Calculated properties

* Sr₃Pd₆Sn₃As₂P [#42]: PET-MAD-S 1.6 (machine-learned potential) transverse wave speed c_T in a polycrystalline solid 1.747 km s⁻¹, θ_D from elastic constants 210.8 K
* YLuZn₂P₂O₂ [#10]: MACE-MPA-0+D3(BJ) (machine-learned potential) transverse wave speed c_T in a polycrystalline solid 2.916 km s⁻¹, θ_D from elastic constants 384.6 K
* Y₃ScAl₄O₁₂ [#6]: SevenNet-0 (machine-learned potential) transverse wave speed c_T in a polycrystalline solid 4.500 km s⁻¹, θ_D from elastic constants 686.7 K
* Pd₃Au₃InSb [#6]: MACE-MPA-0 (machine-learned potential) transverse wave speed c_T in a polycrystalline solid 1.173 km s⁻¹, θ_D from elastic constants 151.4 K